DFT-PBEsol gives neutral Al on the Hf site in Al₃CoCuHf₃Rh (P6̄) (vs. pure elements, 27 atoms/cell) a formation energy of 0.93 eV. PET-OMAD-S (machine-learned potential) gives a neutral H interstitial in ZrIr7 (Fm-3m) (32-atom cell, Ir-rich) a formation energy of 0.50 eV. DFT (LDA) gives a neutral Pt-site vacancy (site 3 of 3) in Cu₆NiPt₅ (Immm) (vs. pure elements, 36 atoms/cell) (remark: doubtful: it includes the strain energy of another functional's geometry) a formation energy of 1.97 eV. hybrid DFT (HSE06) gives a neutral N vacancy in KCdN3O6 (R3) (33-atom cell, from the pure elements) a formation energy of 1.20 eV. DFT (r2SCAN) predicts that a neutral Zr-site vacancy in AuCZr₂ (P6₃/mmc) (vs. pure elements, 32 atoms/cell) has a formation energy of 4.29 eV. hybrid DFT (HSE06) gives a neutral Co-site vacancy in Co₂HfIr₂TiZn₂ (P4̄m2) (vs. pure elements, 32 atoms/cell) (remark: doubtful: it includes the strain energy of another functional's geometry) a formation energy of 1.24 eV. LAK gives neutral Na on the Au site in Au₃NaTe₄Ti (P4̄3m) (vs. pure elements, 36 atoms/cell) (remark: doubtful: it includes the strain energy of another functional's geometry) a formation energy of -0.77 eV. PET-MAD-S 1.6 (machine-learned potential) predicts that neutral Ga on the Hf site (site 2 of 2) in AsGaHf₄N₂ (P6̄m2) (vs. pure elements, 32 atoms/cell) has a formation energy of 2.84 eV. hybrid DFT (HSE06) predicts that a neutral Sn-site vacancy (site 3 of 5) in Ge₅Si₆Sn₅ (P1) (vs. pure elements, 32 atoms/cell) (remark: doubtful: it includes the strain energy of another functional's geometry) has a formation energy of 2.08 eV. DFT-PBEsol predicts that a neutral Xe interstitial defect in AuSr₄Zn₃ (Pmm2) (vs. pure elements, 32 atoms/cell) has a formation energy of 2.85 eV. DFT (r2SCAN) gives a neutral Sc vacancy in LaScNi2Sn2 (C2/m) (24-atom cell, from the pure elements) a formation energy of 3.16 eV. DFT (r2SCAN) predicts that a neutral Sn-site vacancy (site 2 of 3) in Ge₁₃Sn₃ (Cm) (Sn-rich environment, 32 atoms per supercell) has a formation energy of 1.81 eV. N12 predicts that a neutral Ag-site vacancy (next to 2 Zn) in Ag₅Ca₂Zn₂ (P4/mmm) (vs. pure elements, 36 atoms/cell) (remark: doubtful: it includes the strain energy of another functional's geometry) has a formation energy of 0.67 eV. DFT (r2SCAN) predicts that a neutral Si-site vacancy in Mg₂N₄SiSn (P222₁) (vs. pure elements, 32 atoms/cell) has a formation energy of 11.12 eV. DFT-PBEsol predicts that a neutral native B interstitial in B₂O₆RaSn (R3̄) (vs. pure elements, 40 atoms/cell) (remark: doubtful: the cell's symmetry or starting geometry may have kept it from a lower structure) has a formation energy of 6.87 eV. DFT (LDA) predicts that a neutral Se vacancy in Pd5SnSe (P4/mmm) (28-atom cell, from the pure elements) (remark: doubtful: it includes the strain energy of another functional's geometry) has a formation energy of 2.25 eV. TM gives a neutral Al-on-La antisite in LaY2AlC (P4/mmm) (40-atom cell, from the pure elements) (remark: doubtful: it includes the strain energy of another functional's geometry) a formation energy of 1.46 eV. PET-OMat-S (machine-learned potential) gives a neutral La-on-Fe antisite in LaFeCoB2 (I-4m2) (25-atom cell, from the pure elements) a formation energy of 5.55 eV. r2SCAN+rVV10 predicts that neutral P on the S site in Al₂Cs₂P₂S (C2/m) (vs. pure elements, 35 atoms/cell) has a formation energy of 2.83 eV. DFT (r2SCAN) predicts that a neutral Ga-on-Zn antisite in LaZnGa3 (I4mm) (25-atom cell, from the pure elements) has a formation energy of 0.07 eV. DFT (r2SCAN) predicts that a neutral Ag-site vacancy (site 1 of 2) in AgBr₃Rb (I4/m) (vs. pure elements, 30 atoms/cell) has a formation energy of 1.72 eV. hybrid DFT (HSE06) predicts that neutral Ga on the Al site in Al₂Ga₅InN₈ (C222) (vs. pure elements, 32 atoms/cell) has a formation energy of 1.86 eV. PET-OMAD-S (machine-learned potential) gives a neutral Zn vacancy (site 2 of 3) in Zr4NbZn5 (P4/mmm) (40-atom cell, from the pure elements) a formation energy of 1.64 eV. SCAN+rVV10 predicts that a neutral Mg-on-La antisite in MgLaRh4 (F-43m) (24-atom cell, from the pure elements) (remark: doubtful: it includes the strain energy of another functional's geometry) has a formation energy of 1.36 eV. DFT (r2SCAN) predicts that neutral Ti on the Cu site in CuTi₃ (Pm3̄n) (Ti-rich environment, 32 atoms per supercell) has a formation energy of 1.10 eV. DFT-PBEsol gives a neutral F interstitial defect in O₄SiSn (Cmmm) (vs. pure elements, 24 atoms/cell) a formation energy of 1.25 eV. PET-OMat-S (machine-learned potential) predicts that neutral As on the In site in Al₂AsIn₂P₃ (Fmm2) (vs. pure elements, 32 atoms/cell) has a formation energy of 1.64 eV. PET-OMAD-S (machine-learned potential) gives neutral Si on the C site (site 2 of 8) in C₈Si₇Ta (Cm) (vs. pure elements, 32 atoms/cell) a formation energy of 4.43 eV. DFT (LDA) gives a neutral Al vacancy (next to 4 Ag and 6 Al) in YAg5Al7 (C2) (26-atom cell, from the pure elements) (remark: doubtful: it includes the strain energy of another functional's geometry) a formation energy of 0.82 eV. DFT-PBEsol predicts that neutral Pt on the Nb site in Nb₃Pt₂Ta₃ (R32) (vs. pure elements, 32 atoms/cell) has a formation energy of -0.53 eV. DFT (LDA) predicts that a neutral O interstitial defect in F₆GaNiTl (P312) (vs. pure elements, 27 atoms/cell) (remark: doubtful: it includes the strain energy of another functional's geometry) has a formation energy of 1.57 eV. hybrid DFT (HSE06) gives neutral Hg on the Tl site in F₂HgTl₂ (I4/mmm) (vs. pure elements, 25 atoms/cell) (remark: doubtful: it includes the strain energy of another functional's geometry) a formation energy of 1.84 eV.